Calculated properties

| Crystal | Symmetry | Method | Formation enthalpy [eV/atom] |
|---|---|---|---|
| La2TiH2O4 | I4/mmm | DFT (r2SCAN) | -2.7 |